With HSE06 ΔSCF on r²SCAN+rVV10 geometries, we obtain for a surface O atom (bonded to Si, and to Hf of the adsorbate; 0.3 Å below the adsorbate-free surface's top heavy atom) beside the adsorbed product of the step O-H* + Hf(MeCp)2Me(OMe) → O-Hf(MeCp)Me(OMe)* + MeCpH on α-cristobalite SiO2(101) surface with 4.9 single silanol groups per nm² (adsorption density 0.61 nm⁻²) (remark: its lab check passed, but had no case like this; the product may have lower forms) an O 1s binding energy (referenced to the vacuum level of the adsorbate-free surface, calibrated to one measured line) of 536.62 eV and a binding energy offset of the oxygen 1s photoemission peak from the substrate's own peak of -1.34 eV.